First-principles data

At the r2SCAN meta-GGA level, ordered Cs$_{0.4}$Li$_{0.6}$I [C2/m, no. 12] (at 8 GPa) shows a lowest optical phonon at the zone centre (negative if imaginary) of 47.47 cm⁻¹, a mean electronic relative permittivity of 3.857 and a long-wavelength refractive index (mean over directions) of 1.964.
At the r2SCAN+D3(BJ) level, AsTe$_2$ [C2/m, no. 12] (on the lattice of SbTe2) (remark: without LO-TO splitting) shows a highest zone-center phonon of 221 cm-1.
At the DFT-LDA level, Rb$_2$NaInBr$_4$ [P2/m, no. 10] (remark: doubtful: it includes the strain energy of another functional's geometry) shows a formation energy of -1.60 eV/atom.
At the LAK level, AuSb [Fm$\bar{3}$m, no. 225] shows a volume of 25.1 Å³/atom.
According to DFT (PBEsol), YAuTe$_2$ [R$\bar{3}$m, no. 166] has a hole mass (harmonic mean over directions) of 0.289 m_e, a shear modulus (Hill average) of 6.03 GPa, a Young's modulus (Hill average) of 17.20 GPa and a Poisson's ratio (Hill average) of 0.425.
At the DFT (PBEsol) level, Ag1 F6 Fr2 Ga1 [No. 225] (+1.5% biaxial strain in the (111) plane, other dimensions held) shows an energy relative to the unstrained cell of 2.535 meV/atom and a mean in-plane stress, positive in tension of 1.486 GPa.
According to GW (G0W0@r2SCAN), RbTaF$_6$ [Fm$\bar{3}$m, no. 225] (+3% uniaxial strain along [111]) has a calculated smallest direct gap of 11.41 eV.
At the r2SCAN+rVV10 level, TaMoS$_3$Te [P3m1, no. 156] (+2% biaxial strain in the (0001) plane) (remark: doubtful: a missing or small moment may come from starting with too little spin, or none) shows a magnetic moment of 0.00 μB/atom.